Computed values

Q: What does DD-PBE0 on HSE06 geometries give for In_Hf-S_O in monoclinic HfO₂ (charge 0, spin 1/2, on the O site with 3 Hf at a mean 2.08 Å, about C1 symmetry, nucleus: Hf with 7 O at 2.07 to 2.24 Å and 1 S at 2.82 Å, 2.82 Å from the atom with the most spin) (remark: this charge is never the stable one; the isotropic part lacks core polarization)?
A: The isotropic ¹⁷⁷Hf hyperfine coupling a is -12.3 MHz and the axial ¹⁷⁷Hf hyperfine coupling b (A∥ = a + 2b) is 0.36 MHz.

Q: What does HSE06 give for F_O-Ti_Hf in ordered Hf₀.₅Zr₀.₅O₂ (Pc) (polar orthorhombic phase, Hf and Zr in alternate (001) planes, charge -1, spin 1, on the O site with 2 Hf and 1 Zr at a mean 2.11 Å, about C1 symmetry, nucleus: Hf with 7 O at 2.06 to 2.22 Å, 3.38 Å from the atom with the most spin) (remark: hardly checked against measurements for such a metal; the isotropic part lacks core polarization)?
A: The isotropic ¹⁷⁷Hf hyperfine coupling a is 4.72 MHz and the axial ¹⁷⁷Hf hyperfine coupling b (A∥ = a + 2b) is -0.15 MHz.